Computed values

| Formula | Symmetry | Method | Result |
|---|---|---|---|
| LiIrIn₂ | #225 | DFT (PBEsol) | logarithmically averaged phonon energy ħω_log 10.1 meV; λL (clean limit) 33 nm; clean-limit coherence length 6926 nm; electron–phonon coupling constant times mean square phonon energy 89 meV² |
| SrAl₂ | #74 | DFT (PBEsol) | logarithmically averaged phonon energy ħω_log 18.7 meV; electron–phonon coupling constant times mean square phonon energy 98 meV² |
| C14 Laves phase ScTc₂ | - | DFT (PBEsol) | logarithmically averaged phonon energy ħω_log 15.8 meV; λL (clean limit) 72 nm; clean-limit coherence length 8 nm; superconducting gap variation over the Fermi surface 46 %; electron–phonon coupling constant times mean square phonon energy 480 meV² |
| Zr₂TiMoGe₂ | #71 | DFT (PBEsol) | logarithmically averaged phonon energy ħω_log 20.4 meV; electron–phonon coupling constant times mean square phonon energy 170 meV²; thermodynamic critical field Hc at 0 K 0 mT |
| MgZnGa6 | Fm-3m | DFT (PBEsol) | logarithmically averaged phonon energy ħω_log 8.3 meV; λL (clean limit) 29 nm; clean-limit coherence length 197 nm; superconducting gap variation over the Fermi surface 24 %; electron–phonon coupling constant times mean square phonon energy 116 meV² |
| Heusler YPd₂Sn | - | DFT (PBEsol) | logarithmically averaged phonon energy ħω_log 4.6 meV; λL (clean limit) 69 nm; clean-limit coherence length 51 nm; superconducting gap variation over the Fermi surface 56 %; electron–phonon coupling constant times mean square phonon energy 61 meV² |
| TaCdPbSb | P4/nmm | DFT (PBEsol) | logarithmically averaged phonon energy ħω_log 8.2 meV; λL (clean limit) 53 nm; clean-limit coherence length 351 nm; superconducting gap variation over the Fermi surface 98 %; electron–phonon coupling constant times mean square phonon energy 74 meV² |
| YIrC | #198 | DFT (PBEsol) | logarithmically averaged phonon energy ħω_log 22.7 meV; λL (clean limit) 94 nm; clean-limit coherence length 211 nm; superconducting gap variation over the Fermi surface 22 %; electron–phonon coupling constant times mean square phonon energy 648 meV² |
| DyIr₃B₂ | #191 | DFT (PBEsol) | logarithmically averaged phonon energy ħω_log 10.5 meV; λL (clean limit) 60 nm; clean-limit coherence length 81 nm; superconducting gap variation over the Fermi surface 95 %; electron–phonon coupling constant times mean square phonon energy 407 meV² |
| NbSiAs | #129 | DFT (PBEsol) | logarithmically averaged phonon energy ħω_log 19.9 meV; electron–phonon coupling constant times mean square phonon energy 105 meV² |
| YCo₂BeSi | #123 | DFT (PBEsol) | logarithmically averaged phonon energy ħω_log 23.5 meV; electron–phonon coupling constant times mean square phonon energy 280 meV² |
| LiCu₂Si | #225 | DFT (PBEsol) | logarithmically averaged phonon energy ħω_log 19.4 meV; electron–phonon coupling constant times mean square phonon energy 189 meV² |